{"compound": "CsSnF3", "space_group": "Pnma", "method": "DFT (LDA)", "remark": "doubtful: this method may have relaxed the cell to another structure than the given one", "average electron effective mass [m_0]": 1.03}
{"compound": "intermetallic Au3Ag4", "space_group": "C2/m", "method": "DFT-HSE06", "electronic density of states near the Fermi level (within about 0.2 eV) [states/eV per atom]": 0.210}
{"compound": "intermetallic Ca3Mg4La", "space_group": "P4/mmm", "method": "DFT-PBEsol", "electronic density of states near the Fermi level (within about 0.2 eV) [states/eV per atom]": 1.035, "Voigt–Reuss–Hill shear modulus [GPa]": 10.72, "Hill-averaged Young's modulus [GPa]": 28.51, "elastic constant C11 [GPa]": 31.10, "elastic constant C12 [GPa]": 28.26, "elastic constant C13 [GPa]": 25.87}
{"compound": "BaMg2MnSe4 (barium magnesium manganese selenide)", "space_group": "P21/m", "system": "neutral missing Se atom (next to 4 Mg), 32-atom supercell", "method": "DFT-PBEsol", "mean radial shift ⟨Δr⟩ of the defect's first neighbours (negative if inward) [Å]": 0.420, "largest host-atom relaxation distance [Å]": 0.444}
{"compound": "Ag2S3 (silver sulfide)", "space_group": "Fdd2", "system": "(100) surface, 9.0 Å thick layer", "method": "HISS", "electron affinity (EA) [eV]": 4.48}
{"compound": "A15 W3Si", "system": "neutral missing Si atom, 32-atom supercell", "method": "DFT-PBEsol", "electronic density of states near the Fermi level (within about 0.4 eV) [states/eV per atom]": 0.421}
{"compound": "TlZnCl3", "space_group": "C2/m", "system": "(001) surface, 4.9 Å film", "method": "DFT-HSE06", "average distance from each atom to its closest neighbor [Å]": 2.422, "z_max − z_min of the slab's atomic positions [Å]": 2.591, "smallest interatomic separation [Å]": 2.221}
{"compound": "CdSnAsSb", "space_group": "R3m", "system": "(11-20) surface, 4.4 Å thick layer", "method": "r2SCAN+SOC", "electron affinity (EA) [eV]": 4.18}